Computed values

[r²SCAN] WNbMoAl [P4mm] (remark: doubtful): mean Fermi velocity ⟨v_F⟩ = 3.043 10⁵ m/s
[rev-vdW-DF2] B19 TiPd: density of states within about 0.2 eV of the Fermi energy = 1.188 states/eV per atom, mean Fermi velocity ⟨v_F⟩ = 2.927 10⁵ m/s
[BEEF-vdW] Ba-Zn compound Ba2Zn3 [#166]: density of states within about 0.2 eV of the Fermi energy = 1.160 states/eV per atom
[GGA-PBEsol] FeNbF6 [Fm-3m]: K_0 = 86 GPa